At the r2SCAN level, a (31-2) slab of MgHf4N5 in C2/m, monoclinic shows an electron work function of 1.9 eV.
At the r2SCAN level, a (130) slab of Ti4SiC2 in Cmcm, orthorhombic shows an electron work function of 4.2 eV.
At the r2SCAN level, a (201) slab of La2Rh2Sn in P4/mbm, tetragonal shows an electron work function of 3.1 eV.
At the r2SCAN level, a (211) slab of GdAu in Pm-3m, cubic shows an electron work function of 3.1 eV.
At the r2SCAN level, a (10-11) slab of Sc2MgO in R-3m, rhombohedral shows an electron work function of 3.4 eV.
At the r2SCAN level, a (021) slab of Pd5B in P21/c, monoclinic shows an electron work function of 4.6 eV.
At the r2SCAN level, the (10-10) surface of Nd2Zn15Ge2 in R-3m shows an electron work function of 4.2 eV.
At the r2SCAN level, a (110) slab of ThBi in Pm-3m, cubic shows an electron work function of 3.6 eV.